DFT results

Si (No. 139) / SCC-DFTB (tight binding) (remark: doubtful: it relaxed to a cell whose proportions differ from the given one's by over 8%) / energy referenced to the white-tin (A5) structure 352.3 meV atom⁻¹
hcp Sn (No. 194) / GFN1-xTB (tight binding) / energy referenced to the white-tin (A5) structure -547.5 meV atom⁻¹